Within r²SCAN+rVV10, an As atom (bonded to 4 Mo of the surface) of reacted AsH3 (split into As (on Mo) and 3 × H (on Mo)) on clean Mo(110) (surface coverage 0.89 nm⁻²) (remark: other products may be lower) is found to have a shortest adsorbate–surface As–Mo distance of 2.49 Å, a longest As–Mo bond length to the surface of 2.86 Å and a z − z(top heavy atom of the adsorbate-free surface) of 1.9 Å.